DFT results

[Ge(C$_{6}$H$_{4}$NO$_{2}$)(OH)$_{3}$(H$_{2}$O)] in water, distorted octahedral, singlet, ligand bound by 1 carboxyl O and 1 ring N; ligand, in any protonation state: picolinate by ωB97M-V/SMD//B3LYP-D4 with no outer waters => Ge–O(carboxyl) Wiberg bond index 0.47, Wiberg bond order between germanium and the coordinated ring nitrogen 0.43, min. Ge–O(hydroxo) Wiberg bond order (WBO) 0.67, maximum Ge–OH Wiberg bond index 0.69, Ge–O(water) Wiberg bond order 0.22